Calculated properties

ZrPdIn2 [#63], (001) slab, 6.9 Å thick film by optB88-vdW (remark: doubtful: it includes the strain energy of another functional's geometry) → surface formation energy 1.4 J m-2
TiNbAlN [#187], (11-20) slab, 6.0 Å thick film by r2SCAN+SOC → surface formation energy 2.3 J m-2
Ba4N2HBr [#166], (11-20) slab, 4.0 Å thick film by r²SCAN → surface formation energy 0.3 J m-2
HfTaNb [#107], (100) slab, 8.4 Å thick film by r2SCAN+SOC (remark: doubtful: it includes the strain energy of another functional's geometry) → surface formation energy 2.2 J m-2
ScAg8Zn2 [#12], (110) slab, 11.9 Å thick film by optPBE-vdW (remark: doubtful: it includes the strain energy of another functional's geometry) → surface formation energy 1.1 J m-2
Fr2PoCl4Br2 [#139], (101) slab, 12.4 Å thick film by GGA-PBEsol → surface formation energy 0.1 J m-2
bismuth trifluoride (BiF3) [#63], (100) slab, 9.5 Å thick film by HISS+SOC (remark: doubtful: it includes the strain energy of another functional's geometry) → surface formation energy 0.4 J m-2
TiW [#67], (010) slab, 6.8 Å thick film by PET-OMat-S (machine-learned potential) → surface formation energy 2.3 J m-2
V4NiGa [#65], (100) slab, 9.8 Å thick film by DFT-LDA (remark: doubtful: it includes the strain energy of another functional's geometry) → surface formation energy 2.7 J m-2
Ca2Pd3Sb [#194], (10-10) slab, 9.7 Å thick film by r2SCAN+SOC (remark: doubtful: it includes the strain energy of another functional's geometry) → surface formation energy 1.0 J m-2
ZrNbN [#129], (100) slab, 9.9 Å thick film by HSE (remark: doubtful: it includes the strain energy of another functional's geometry) → surface formation energy 2.4 J m-2
NaLiSeO4 [#82], (100) slab, 5.3 Å thick film by r²SCAN → surface formation energy 0.3 J m-2
SrAuGa2Sn [#44], (100) slab, 4.4 Å thick film by PET-MAD-S 1.6 (machine-learned potential) → surface formation energy 0.7 J m-2
RhPt2Zn [#139], (100) slab, 3.8 Å thick film by optPBE-vdW (remark: doubtful: it includes the strain energy of another functional's geometry) → surface formation energy 1.8 J m-2
SrHN [#62], (110) slab, 10.4 Å thick film by GGA-PBEsol → surface formation energy 0.5 J m-2
Au4Al [#198], (001) slab, 3.5 Å thick film by HSE (remark: doubtful: it includes the strain energy of another functional's geometry) → surface formation energy 0.9 J m-2